Within ωB97M-V//ωB97X-D3(BJ), the gas-phase dissociative electron attachment e⁻ + Se(OH)(OtBu) → Se(OtBu)⁻ + OH (remark: not checked against measurements) is found to have a thermochemical threshold energy at 0 K of 1.06 eV.
the gas-phase dissociative ionization e⁻ + Ru(CO)3(NH3) → Ru(CO)2(NH3) + CO⁺ + 2 e⁻ was studied in CCSD(T)//ωB97X-D3(BJ) (remark: not checked against measurements; some of this molecule's thresholds have a large triples correction), where its thermochemical threshold energy at 0 K equals 15.58 eV.
Within CCSD(T)//ωB97X-D3(BJ), the gas-phase ion-pair formation e⁻ + MgCpCl → MgCp⁺ + Cl⁻ + e⁻ (remark: not checked against measurements) is found to have a thermochemical threshold energy at 0 K of 7.92 eV.
dissociative ionization of gaseous C2F5CH2OH into CF3CF2CHOH + H⁺ + 2 e⁻ by electron impact (parent molecule: 2,2,3,3,3-pentafluoro-1-propanol) was studied in CCSD(T)//ωB97X-D3(BJ), where its thermochemical threshold energy at 0 K equals 17.66 eV.
Within ωB97M-V//ωB97X-D3(BJ), the gas-phase dissociative ionization e⁻ + Co(MeCp)(chd) → Co(chd)⁺ + MeCp + 2 e⁻ (chd: 1,3-cyclohexadiene) (remark: not checked against measurements) is found to have a thermochemical threshold energy at 0 K of 9.70 eV.
e + SbCl2(NiPr2) → Cl + SbCl(NiPr2)+ + 2e (dissociative ionization, gas phase) was studied in ωB97M-V//ωB97X-D3(BJ) (remark: not checked against measurements), where its thermochemical threshold energy at 0 K equals 10.17 eV.
the gas-phase dissociative ionization e⁻ + TeMe(OSiMe3) → Te(OSiMe3) + CH3⁺ + 2 e⁻ was studied in r²SCAN-D4//ωB97X-D3(BJ) (remark: not checked against measurements), where its thermochemical threshold energy at 0 K equals 12.19 eV.
the gas-phase dissociative ionization e⁻ + Nb(SiMe3)Cl4 → NbCl4 + SiMe3⁺ + 2 e⁻ was studied in ωB97M-V//ωB97X-D3(BJ) (remark: not checked against measurements), where its thermochemical threshold energy at 0 K equals 7.67 eV.
the gas-phase dissociative electron attachment e⁻ + SbMe2(OSiMe3) → SbMe(OSiMe3) + CH3⁻ was studied in PBE0-D3(BJ)//ωB97X-D3(BJ) (remark: not checked against measurements), where its thermochemical threshold energy at 0 K equals 2.56 eV.
Within CCSD(T)//ωB97X-D3(BJ), the gas-phase dissociative electron attachment e⁻ + Se(OH)(OtBu) → Se(OtBu) + OH⁻ (remark: not checked against measurements) is found to have a thermochemical threshold energy at 0 K of 1.11 eV.
Within B2GP-PLYP-D3(BJ)//ωB97X-D3(BJ), the gas-phase dissociative electron attachment e⁻ + Cu(thd)2 → Cu(thd) + thd⁻ (thd: 2,2,6,6-tetramethyl-3,5-heptanedionato) (remark: not checked against measurements) is found to have a thermochemical threshold energy at 0 K of -0.05 eV.
the gas-phase ion-pair formation e⁻ + Te(SMe)2 → Te(SMe)⁻ + SMe⁺ (rearranged) + e⁻ was studied in r²SCAN-D4//ωB97X-D3(BJ) (remark: not checked against measurements), where its thermochemical threshold energy at 0 K equals 8.20 eV.